| Formula | Space group | Functional | Remark | Result |
|---|---|---|---|---|
| BaAuInO4 | C2/c | DFT (r2SCAN) | - | cell volume per atom 16.1 Å^3/atom |
| CaMn3Ge | Pmma | DFT (r2SCAN) | - | cell volume per atom 18.9 Å^3/atom |
| TiMnH | Pmma | DFT (r2SCAN) | - | elastic shear modulus 59 GPa; Young's modulus (Y) 147 GPa |
| SnV2O5 | C2/c | r2SCAN+U | not an altermagnet | degree of spin polarisation of a current flowing in the best direction 0.00 %; largest altermagnetic band splitting 0.00 eV; avg. altermagnetic splitting ΔE_avg 0.000 eV |
| MgNiFeSnSe4 | Pmma | r2SCAN+rVV10 | - | cell volume per atom 21.7 Å^3/atom |
| sodium orthostannate | P-421c | DFT (r2SCAN) | - | elastic shear modulus 24 GPa; Young's modulus (Y) 63 GPa |
| GdIBr | P63mc | hybrid DFT (HSE06) | - | calculated min. direct gap 1.74 eV |
| Fe3NbO6 | Cc | DFT (r2SCAN) | - | ΔE_f -1.94 eV/atom |
| VWN3 | Fddd | DFT (r2SCAN) | - | cell volume per atom 10.3 Å^3/atom |
| InIr2O6 | P21/m | DFT (r2SCAN) | - | elastic shear modulus 83 GPa; Young's modulus (Y) 219 GPa |
| TlTaS3 | Pnma | r2SCAN+rVV10 | - | magnetization M 0.00 μ_B/atom |
| Co3In4Ga3 | Im-3m | DFT (r2SCAN) | - | ΔE_f 0.01 eV/atom |
| NiAuTe | C2/m | r2SCAN+rVV10 | - | cell volume per atom 18.2 Å^3/atom |
| HoY3Cu4Ge4 | P63mc | r2SCAN+rVV10 | - | cell volume per atom 18.7 Å^3/atom |
| PbRhO3 | Pnma | DFT (PBEsol) | - | mass per unit volume 8.76 g/cm^3; energy above the lowest-energy combination of other phases 159 meV atom⁻¹; density of states at the Fermi energy 0.65 per eV per atom |
| Sr2ZnSiS5 | P21/c | DFT (r2SCAN) | - | mass per unit volume 3.41 g/cm^3; atomization energy per atom 4.31 eV/atom |
| Hf2PNSe | R-3m | r2SCAN+rVV10 | - | magnetization M 0.00 μ_B/atom |
| Na2Ti5Se8 | Cm | DFT (r2SCAN) | - | cell volume per atom 21.0 Å^3/atom |
| Co3TaO6 | R3 | r2SCAN+U | - | calculated min. direct gap 2.51 eV |
| KCaAsO4·8H2O | Amm2 | r2SCAN+rVV10 | - | magnetization M 0.00 μ_B/atom |
| YAl(BO3)2 | Ibam | r2SCAN+rVV10 | - | magnetization M 0.00 μ_B/atom |
| CaCrSi2O6 | C2/c | r2SCAN+U | - | cell volume per atom 11.5 Å^3/atom |
| TiIrO4 | P21/c | DFT (r2SCAN) | - | cell volume per atom 10.5 Å^3/atom |
| Y3Ni6N | Cm | DFT (r2SCAN) | - | cell volume per atom 15.0 Å^3/atom |